r²SCAN ΔSCF on r²SCAN+rVV10 geometries predicts that a C atom (in C6H18AlN3; bonded to 3 H and N; C-N 1.44 Å; one of 4 alike) of reacted Al(NMe2)3 (turned into C6H18AlClN3 (with Cl from the slab, on Si)) on Si(100)-(2×1):Cl with Cl–Si–Si–Cl dimers (surface concentration Γ = 0.85 nm⁻²) (remark: not checked against measurements; other products may be lower) has a C 1s binding energy shift relative to C bonded to 3 H and N in gas-phase Al(NMe2)3 of -1.10 eV, an initial-state part of the C 1s shift (relative to C bonded to 3 H and N in gaseous Al(NMe2)3) of 0.08 eV and a final-state (screening) part of the C 1s shift (relative to C bonded to 3 H and N in gaseous Al(NMe2)3) of -1.18 eV. PBEsol ΔSCF on r²SCAN+rVV10 geometries predicts that a C atom (in C4H11O3Si; bonded to 3 H and C; one of 2 alike) of the adsorbed product of the step O-Si(OEt)3* + H2O → O-Si(OH)(OEt)2* + EtOH (earlier: Si(OEt)4 binds at O-H and loses OEt as EtOH) on hydroxylated m-HfO$_2$($\bar{1}$11) with terminal and bridging OH coverages of 2.3 and 2.3 nm⁻² (surface concentration Γ = 0.76 nm⁻²) (remark: not checked against measurements; the product may have lower forms) has a C 1s core-level shift (CLS) relative to C bonded to 3 H and C in gas-phase Si(OEt)4 of -0.76 eV. PBEsol ΔSCF on r²SCAN+rVV10 geometries gives a C atom (bonded to N and 3 C; one of 2 alike) of intact adsorbed SiH2(NHtBu)2 on clean (0001) surface of ruthenium (surface concentration Γ = 0.63 nm⁻²) (remark: not checked against measurements; at best metastable, as a reacted form is lower) a core-level C 1s binding-energy shift (relative to C bonded to N and 3 C in gaseous SiH2(NHtBu)2, after adding the adsorbate-free surface's work function) of -0.54 eV. PBEsol ΔSCF on r²SCAN+rVV10 geometries gives a C atom (in C3H9Si; bonded to 3 H and Si; one of 3 alike) of reacted SiMe3Cl (split into C3H9Si (on O) and Cl (on Ga)) on clean (010) surface of β-Ga$_2$O$_3$ (surface concentration Γ = 0.73 nm⁻²) (remark: not checked against measurements; the surface is metastable, as it has a lower form; other products may be lower) a C 1s XPS chemical shift vs. C bonded to 3 H and one Si in gas-phase TMCS of -0.38 eV. HSE06 ΔSCF on r²SCAN+rVV10 geometries predicts that a C atom (in C4H10Al; bonded to 3 H and C; 1.5 Å above the adsorbate-free surface's top heavy atom) of reacted AlEt3 (split into C4H10Al (on O) and C2H5 (on Zn)) on hydroxylated wurtzite ZnO(0001) with a bridging OH density of 5.6 × 10¹⁴ cm⁻² (surface concentration Γ = 0.92 nm⁻²) (remark: not checked against measurements; the slab has an unscreened polarization field; other products may be lower) has a ΔE$_B$(C 1s) relative to C bound to 3 H and C in the free Al(C2H5)3 molecule of -2.23 eV. HSE06 ΔSCF on r²SCAN+rVV10 geometries predicts that a C atom (in C12H33HfN4; bonded to 2 H, N and C; C-N 1.46 Å, C-C 1.53 Å; one of 3 alike) of reacted Hf(NEtMe)4 (turned into C12H33HfN4 (with H from the slab, on O)) on Al$_2$O$_3$ (amorphous, 7.2 surface OH per nm²) (surface concentration Γ = 0.45 nm⁻²) (remark: not checked against measurements; one small patch, and a learned potential made the glass; the surface is metastable, as it has a lower form; other products may be lower) has a C 1s chemical shift referenced to the carbon atom bonded to 2 H, N and C in the free tetrakis(ethylmethylamido)hafnium molecule of -0.03 eV. HSE06 ΔSCF on r²SCAN+rVV10 geometries predicts that a C atom (bonded to 2 H, N and C; one of 3 alike) of intact adsorbed NEt3 on (001)-oriented anatase TiO$_2$ after surface hydroxylation (4.7 × 10¹⁴ terminal OH groups/cm²) (surface concentration Γ = 0.78 nm⁻²) (remark: not checked against measurements; the real surface's full reconstruction is left out; at best metastable, as a reacted form is lower) has a core-level C 1s binding-energy shift (relative to C bonded to 2 H, N and C in gaseous NEt3) of -0.22 eV. PBEsol ΔSCF on r²SCAN+rVV10 geometries predicts that a C atom (in C8H23N4Ta; bonded to 3 H and N; one of 7 alike) of the adsorbed product of the step O-Ta(NMe2)4* + H → O-Ta(NMe2)3(NMeCH2)* + H2 (earlier: Ta(NMe2)5 binds at O-H and loses NMe2 as HNMe2) on hydroxylated α-cristobalite SiO$_2$(101) (single silanols, 4.9 OH/nm²) (surface concentration Γ = 0.61 nm⁻²) (remark: not checked against measurements; the product may have lower forms) has a core-level C 1s binding-energy shift relative to C bonded to 3 H and N in gaseous Ta(NMe2)5 of 0.26 eV. r²SCAN ΔSCF on r²SCAN+rVV10 geometries predicts that a C atom (in C8H13Pt; bonded to 3 H and C) of reacted Pt(MeCp)Me3 (split into C8H13Pt (on Ge) and CH3 (on Ge)) on bare Ge(100), with buckled dimers (p(2×2)) (coverage 0.78 per nm²) (remark: not checked against measurements; other products may be lower) has a core-level C 1s binding-energy shift (relative to C bonded to 3 H and C in gaseous Pt(MeCp)Me3) of -0.45 eV, an initial-state part of the C 1s shift (relative to C bonded to 3 H and C in gaseous Pt(MeCp)Me3) of 0.76 eV and a final-state (screening) part of the C 1s shift (relative to C bonded to 3 H and C in gaseous Pt(MeCp)Me3) of -1.21 eV. r²SCAN ΔSCF on r²SCAN+rVV10 geometries predicts that a C atom (in C8H20N2OTa; bonded to 3 H and C; C-C 1.52 Å) of the adsorbed product of the step O-Ta(NtBu)(NEt2)2* + H2O → O-Ta(NtBu)(NEt2)(OH)* + HNEt2 (earlier: Ta(NtBu)(NEt2)3 binds at O-H and loses NEt2 as HNEt2) on Ta$_2$O$_5$ (amorphous, 4.7 surface OH per nm²) (surface concentration Γ = 0.79 nm⁻²) (remark: not checked against measurements; one small patch, and a learned potential made the glass; the surface is metastable, as it has a lower form; the product may have lower forms) has a core-level C 1s binding-energy shift (relative to C bonded to 3 H and C in gaseous Ta(NtBu)(NEt2)3, C-C 1.53 Å) of 0.03 eV, an initial-state part of the C 1s shift (relative to C bonded to 3 H and C in gaseous Ta(NtBu)(NEt2)3, C-C 1.53 Å) of 0.78 eV and a final-state (screening) part of the C 1s shift (relative to C bonded to 3 H and C in gaseous Ta(NtBu)(NEt2)3, C-C 1.53 Å) of -0.75 eV. r²SCAN ΔSCF on r²SCAN+rVV10 geometries gives a C atom (in C8H12Pt; bonded to H and 2 C, and to N of the surface) of reacted Pt(MeCp)Me3 (split into C9H15Pt (on N and Si) and H (on N)) on bare β-Si3N4(0001) (coverage 0.67 per nm²) (remark: not checked against measurements; the surface is metastable, as it has a lower form; other products may be lower) a core-level C 1s binding-energy shift (relative to C bonded to H, 2 C and Pt in gaseous Pt(MeCp)Me3, C-C 1.43 Å, C-Pt 2.33 Å) of 1.60 eV, an initial-state part of the C 1s shift (relative to C bonded to H, 2 C and Pt in gaseous Pt(MeCp)Me3, C-C 1.43 Å, C-Pt 2.33 Å) of 2.33 eV and a final-state (screening) part of the C 1s shift (relative to C bonded to H, 2 C and Pt in gaseous Pt(MeCp)Me3, C-C 1.43 Å, C-Pt 2.33 Å) of -0.73 eV. RPBE ΔSCF on r²SCAN+rVV10 geometries predicts that a C atom (bonded to 3 H and Al; C-Al 1.94 Å) of intact adsorbed AlHMe2 on clean (111) surface of iridium (surface concentration Γ = 0.98 nm⁻²) (remark: not checked against measurements; at best metastable, as a reacted form is lower) has a core-level C 1s binding-energy shift (relative to C bonded to 3 H and Al in gaseous AlHMe2, after adding the adsorbate-free surface's work function) of -0.94 eV.